Formula & Space group & System & Theory & Net moment [μB/atom] \\
\hline
Co3Pt2 & P-3m1 & biaxial ε∥ = -0.75%, (0001) plane & SOGGA11 & 1.09 \\
PuCo2 & Fd-3m & - & optPBE-vdW & 0.00 \\